Calculated properties

| compound | symmetry | system | functional | result |
|---|---|---|---|---|
| MnNi4Ga3(01-15) surface | R-3m | - | r2SCAN meta-GGA | work function 4.41 eV |
| V4O5 | I4/m | double counting: following, bands: r2scan, kelvin: 600 | r2SCAN+DMFT at 600 K, paramagnetic, with an assumed rate for phonons | resistivity at 600 K by DMFT 320 μΩ cm; Seebeck coefficient at 600 K by DMFT 44 μV/K |
| Cs2CdBeAu2Te4 | C222 | - | r2SCANh | volume 35.6 Å³ per atom |
| CrUTiO6 | P312 | - | r2SCAN meta-GGA | density 6.94 g/cm³; energy above competing phases 6 meV/atom; cohesive energy 6.58 eV/atom |